DFT results

pseudomorphic rhenium on tantalum (110) | RPBE (remark: the same calculation in r2SCAN+rVV10 missed its lab check on wetting) | formation energy per atom of monolayer 1 relative to the unstrained bulk metal (negative = wetting): 0.06 eV | ΔE per atom for adding monolayer 2 from unstrained bulk metal: 0.63 eV | ΔE per atom for adding monolayer 3 from unstrained bulk metal: 0.15 eV | Δγ for the first monolayer, bulk-metal reference: 0.13 J m⁻² | energy released per atom on forming the first monolayer from free gas-phase atoms (positive if exothermic): 6.98 eV | energy per atom for the first ML to go subsurface, under the outermost substrate layer: -0.35 eV
aqueous [Cu(NH3)3(H2O)]⁺, tetrahedral, singlet | ωB97M-V/SMD//B3LYP-D4 with 12 explicit outer waters | total intrinsic atomic orbital (IAO) charge on the outer waters: 0.09 e